Simulation summary

cubic Au3NbSe4 in P-43m was studied in r2SCAN+rVV10, where its crystallographic density Dx equals 7.69 g/cm3, its energy relative to competing phases equals 106 meV atom⁻¹ and its E_coh equals 3.95 eV atom⁻¹.
monoclinic KNa4(CN2)2(N3) in C2/m was studied in r2SCAN, where its crystallographic density Dx equals 2.23 g/cm3 and its E_coh equals 4.32 eV atom⁻¹.
hexagonal Sr2CaGa6 in P6/mmm was studied in r2SCAN, where its crystallographic density Dx equals 4.71 g/cm3, its energy relative to competing phases equals 12 meV atom⁻¹, its E_coh equals 3.11 eV atom⁻¹ and its electronic density of states at the Fermi level N(EF) equals 0.39 per eV per atom.
trigonal CaCu2S2 in P-3m1 was studied in r2SCAN, where its crystallographic density Dx equals 4.49 g/cm3 and its energy relative to competing phases equals 19 meV atom⁻¹.
Within r2SCAN, hexagonal Re3Al in P6_3/mmc is found to have a crystallographic density Dx of 16.61 g/cm3, an E_coh of 6.58 eV atom⁻¹ and an electronic density of states at the Fermi level N(EF) of 1.073 per eV per atom.
Within r2SCAN, monoclinic In6S7 in P2_1/m is found to have a crystallographic density Dx of 4.98 g/cm3, an energy relative to competing phases of 23 meV atom⁻¹ and an E_coh of 3.40 eV atom⁻¹.
Within PBEsol, cubic Y2PtZn in Fm-3m is found to have a crystallographic density Dx of 8.64 g/cm3 and an electronic density of states at the Fermi level N(EF) of 0.44 per eV per atom.
monoclinic Na2O2 in C2/m was studied in r2SCAN, where its crystallographic density Dx equals 2.40 g/cm3, its energy relative to competing phases equals 42 meV atom⁻¹ and its E_coh equals 3.11 eV atom⁻¹. Experimentally, Na2O2 (hexagonal, P-62m) has a density of 2.6 g/cm³.
Within r2SCAN+D4, orthorhombic ZrO(SO4) in Cmcm is found to have a crystallographic density Dx of 2.95 g/cm3.
tetragonal CsLiMoO4 in I-4 was studied in r2SCAN+rVV10, where its crystallographic density Dx equals 3.58 g/cm3, its energy relative to competing phases equals -11 meV atom⁻¹ and its E_coh equals 5.16 eV atom⁻¹.
Within r2SCAN, monoclinic BaPdB2O5 in C2 is found to have a crystallographic density Dx of 4.60 g/cm3, an energy relative to competing phases of 85 meV atom⁻¹ and an E_coh of 5.93 eV atom⁻¹.
Within r2SCAN, YTl2O in P4/nmm is found to have a crystallographic density Dx of 9.62 g/cm3, an energy relative to competing phases of 30 meV atom⁻¹, an E_coh of 4.47 eV atom⁻¹ and an electronic density of states at the Fermi level N(EF) of 0.28 per eV per atom.
rhombohedral Ba2OS in R-3m was studied in r2SCAN+rVV10, where its crystallographic density Dx equals 5.11 g/cm3, its energy relative to competing phases equals 85 meV atom⁻¹ and its E_coh equals 5.15 eV atom⁻¹.
AuTe2Br in Cmcm was studied in rev-vdW-DF2, where its crystallographic density Dx equals 7.71 g/cm3, its energy relative to competing phases equals -38 meV atom⁻¹ and its electronic density of states at the Fermi level N(EF) equals 0.10 per eV per atom.
tetragonal Na5CaRh2Ge2 in P4mm was studied in r2SCAN, where its crystallographic density Dx equals 3.11 g/cm3, its energy relative to competing phases equals 52 meV atom⁻¹, its E_coh equals 2.99 eV atom⁻¹ and its electronic density of states at the Fermi level N(EF) equals 0.54 per eV per atom.
Within rev-vdW-DF2, LiCa2SbTe4 in I4/mmm is found to have a crystallographic density Dx of 4.91 g/cm3, an energy relative to competing phases of 33 meV atom⁻¹ and an electronic density of states at the Fermi level N(EF) of 0.01 per eV per atom.